Simulation summary

formula & symmetry & case & functional & calculated band gap [eV] & observed \\
\hline
tetragonal bismuth germanate & I4/mmm, no. 139 & +4.5% uniaxial strain along [110], other dimensions held & HSE06+D3(BJ) & 2.3 & unstrained Bi4Ge3O12 (eulytite, I-43d): band gap = 4.1 eV (298 K, approximate) \\
trigonal SrTiV$_{2}$O$_{8}$ & P$\bar{3}$m1, no. 164 & - & PBEsol & 2.3 & - \\
orthorhombic Ga$_{6}$AsSb$_{5}$ & Pmm2, no. 25 & - & PBEsol & 0.0 & - \\
tetragonal V$_{5}$MnOs$_{4}$ & P4/mmm, no. 123 & on the lattice of V5MnFe4 & r2SCAN & 0.0 & - \\